Computed values

Crystal  Space group  Method  Remark  Energy of mixing from HfTaTi2O8 and HfTaRu2O8 in the C2/m structure [meV/atom]
HfTaTiRuO₈  P1̄  SevenNet-0 (machine-learned potential)  doubtful: the cell and its end members may not have kept one structure  -20.70